DFT results

- hexagonal CaLaAl (#194): r²SCAN bulk modulus 40 GPa
- triclinic VS2I2 (001) (#2): r2SCAN+D4 ionization potential 5.9 eV
- rhombohedral ZnInAsTe (#160): r2SCAN+rVV10 bulk modulus 56 GPa
- triclinic TlO(CH4N2)(CH4PO3N2)(CH5PO3N2)2(OH)2 (#1): r2SCAN+rVV10 shear modulus 10 GPa, Young's modulus 27 GPa
- Mg4O(AsO4)2 (P21/c): r²SCAN net magnetic moment 0.0 μB per atom
- YZrNi2 (P21/m): r2SCAN, from the Fermi surface mean plasma frequency 3.18 eV
- hexagonal RbMg(CO3)F (11-20) (#189): r²SCAN surface energy 0.6 J/m²
- tetragonal Cu2MgSnTe4 (#121): an optimally tuned hybrid with spin-orbit coupling calculated band gap 0.9 eV
- monoclinic Y3AgGa3 (#12): r²SCAN volume 23 Å³ per atom
- monoclinic SrLaMgRuO6 (#7): r2SCAN, at 300 K with vibrations volume at 300 K with vibrations by r2SCAN 12.39 Å³ per atom
- rhombohedral Ca2Hf7O16 (#148): r2SCAN+rVV10 density 8.71 g/cm³, energy above competing phases 5 meV/atom, cohesive energy 7.67 eV/atom [observed: density = 8.346 g/cm³ (powder)]
- monoclinic V5C2 (11-1) (#12): r²SCAN work function 3.5 eV
- orthorhombic SrHfO3 (#62): HSE06 (on a learned potential's structures, which DFT didn't relax again where its forces were small, with any size correction from that potential's own relaxations, and in HSE06's lattice) (remark: here with no correction for the supercell's size) migration barrier for O by vacancies in all three directions, by HSE06 0.68 eV
- tetragonal AgInGeSe4 (#82): r2SCAN+rVV10 volume 26 Å³ per atom
- orthorhombic MoAl2 (#63): r²SCAN calculated band gap 0.0 eV [observed: MoAl2 (phase not stated): band gap = 0 eV (metallic, no gap)]
- trigonal NiAgSn2 (10-10) (#164), NSP calculation: r²SCAN surface energy 1.0 J/m²